Calculated properties

monolayer WSi2N4 on Nb(100)
functional: r2SCAN+rVV10
remark: the sheet didn't stay whole
unrelaxed work of separation W_sep: 1.46 J m-2
interfacial separation d_int: 2.63 Å
contact work function: 3.65 eV
vacuum level change (sheet-covered minus bare surface): 0.0278 eV

GaN/In0.125Ga0.875N on In0.125Ga0.875N(0001)
functional: HSE06+SOC
remark: this method failed a lab check: barrier for holes
Ev(GaN) - Ev(In0.125Ga0.875N): -0.0599 eV

orthorhombic Ir3Si4(100)/orthorhombic PbZrO3(011)
functional: r2SCAN+rVV10
d_min (film–substrate): 1.61 Å
potential step due to the interface dipole: 0.473 eV

L12 HfIr3(111)/trigonal BaSb2O6(11-20)
functional: r2SCAN+rVV10
d_min (film–substrate): 1.99 Å
potential step due to the interface dipole: 0.229 eV

Pnnm RuAs2(101) on Fd-3m Ge(100)
functional: r2SCAN+rVV10 with HSE06 band edges
Ev(RuAs2) - Ev(Ge): -0.695 eV
Ec(RuAs2) - Ec(Ge): -0.368 eV

bilayer with SnO on top of WSe2
functional: r2SCAN+rVV10 with HSE06 band edges
remark: this method failed a lab check: barrier for holes
Ev(WSe2) - Ev(SnO): 0.913 eV

Pnnm FeP2(010) on P21/c TaON(100)
functional: r2SCAN+rVV10 with HSE06 band edges
Ev(FeP2) - Ev(TaON): 0.931 eV
Ec(FeP2) - Ec(TaON): -0.532 eV

trigonal SiTe2(0001)/rhombohedral GeSb2Te4(0001), fit 2
functional: r2SCAN+rVV10
remark: this method failed a lab check: work of separation
work of separation: 0.269 J m-2

fcc Ag(111)/cubic BeSe(110)
functional: r2SCAN+rVV10
d_min (film–substrate): 2.52 Å
potential step due to the interface dipole: -0.105 eV

amorphous SiO2/HfO2 with a mixed-oxide dipole layer (50% Ge, 50% Zr)
functional: r²SCAN
remark: a learned potential made the glass
threshold voltage shift ΔVth: -0.046 V
added thickness: 2.70 Å
excess energy per cation over the crystalline oxide: 0.390 eV

hexagonal NbN(10-11)/cubic Ca3BiN(110) Schottky contact
functional: r2SCAN+rVV10 with HSE06 band edges
remark: this method failed a lab check: a barrier's change between two metals on one substrate
electron injection barrier: -0.145 eV

tetragonal FePt(100)/tetragonal HfO2(001) Schottky contact
functional: r2SCAN+rVV10 with HSE06 band edges
remark: this method failed a lab check: a barrier's change between two metals on one substrate
electron injection barrier: 1.61 eV
hole injection barrier: 4.70 eV

cubic Pd3Sn(100)/tetragonal Ba2SnO4(001)
functional: r2SCAN+rVV10
d_min (film–substrate): 2.38 Å
potential step due to the interface dipole: 2.54 eV

rock-salt LiH(100)/cubic Ge(100), fit 2
functional: r2SCAN+rVV10
work of separation: 0.498 J m-2
d_min (film–substrate): 1.60 Å
potential step due to the interface dipole: -1.03 eV

P63/mmc Tm(0001) on Ia-3 Pr2O3(110)
functional: r2SCAN+rVV10
remark: this method failed a lab check: work of separation
work of separation: 1.78 J m-2

orthorhombic Pb3O4(100)/scheelite-type HfGeO4(001)
functional: r2SCAN+rVV10
work of separation: 1.08 J m-2
d_min (film–substrate): 1.99 Å
potential step due to the interface dipole: -0.885 eV

hexagonal WC(10-10)/cubic CdSe(100)
functional: r2SCAN+rVV10
d_min (film–substrate): 1.94 Å
potential step due to the interface dipole: 0.982 eV

Cd2SeTe(001) covered by Sm
functional: r2SCAN with HSE06 band edges
remark: this method failed a lab check: a barrier's change between two contacts on one III–V crystal; this method failed a lab check: a barrier's change between two nitrides or other such compounds on Si or Ge; 4f levels left out
electron injection barrier: -0.00544 eV
hole injection barrier: 1.10 eV

zinc-blende BeTe(100)/sulvanite-type Cu3VSe4(100) heterojunction, fit 2
functional: r2SCAN+rVV10 with HSE06 band edges
Ev(BeTe) - Ev(Cu3VSe4): 1.26 eV
Ec(BeTe) - Ec(Cu3VSe4): 1.94 eV

cubic C(111)/hexagonal ZnS(0001)B [4H polytype] heterojunction, fit 2
functional: r2SCAN+rVV10 with HSE06 band edges
Ev(C) - Ev(ZnS): 0.171 eV
Ec(C) - Ec(ZnS): 2.03 eV

P63/mcm Y5Ge3(0001) on P63mc CdSe(10-10)
functional: r2SCAN+rVV10 with HSE06 band edges
remark: this method failed a lab check: a barrier's change between two metals on one substrate
electron injection barrier: -0.448 eV
hole injection barrier: 1.90 eV

tetragonal FePd(001)/rutile IrO2(110), fit 2
functional: r2SCAN+rVV10
work of separation: 4.10 J m-2
d_min (film–substrate): 1.84 Å
contact potential difference Φ(FePd) − Φ(IrO2): -1.80 eV

F-43m GaP(110) on P-43m Cu3NbSe4(110)
functional: r2SCAN+rVV10
work of separation: 0.876 J m-2
d_min (film–substrate): 2.20 Å
potential step due to the interface dipole: 0.343 eV

α-Pt2Si(101)/rhombohedral PtTe(0001), fit 2
functional: r2SCAN+rVV10
work of separation: 1.27 J m-2
d_min (film–substrate): 2.56 Å
contact potential difference Φ(Pt2Si) − Φ(PtTe): 0.102 eV